Task: estimate the DD-RSH-CAM result for interstitial Sn in ZrSnF6 (P2/c).
Answer: (2+/4+) transition level above the valence band 2.22 eV, (2+/4+) transition level below the conduction band 4.35 eV, (0/2+) transition level above the valence band 3.63 eV, (0/2+) transition level below the conduction band 2.95 eV, (-/0) acceptor level above the valence band 4.87 eV and (-/0) acceptor level below the conduction band 1.70 eV

Q: What does r2SCAN with HSE06 band edges give for a N interstitial (N_i) in N3 W1 Y1 (#11) (remark: further charges may be stable)?
A: The (+/3+) transition level above the valence band is 0.92 eV, the (+/3+) transition level below the conduction band is 1.47 eV, the (0/+) donor level above the valence band is 1.24 eV, the (0/+) donor level below the conduction band is 1.14 eV, the (-/0) acceptor level above the valence band is 1.31 eV and the (-/0) acceptor level below the conduction band is 1.07 eV.